second TS in the oxidation of the Al-N linkage of the Al(OH)₂(H₂O)-NH₂ AlN cluster by H₂O₂ in aqueous solution, 3 further explicit waters, etchant at 1 mol/L, multistep oxidation; at this point: N-O forms, Al-N breaks, O-O breaks and H transfer by ωB97M-V/SMD//B3LYP-D4 (remark: probably too high, as this functional overestimates saddles with a long O-O bond) → Wiberg bond index of the Al–N bond to the leaving group 0.12, IAO partial charge of the central Al 1.52 e, IAO charge on the leaving N -0.67 e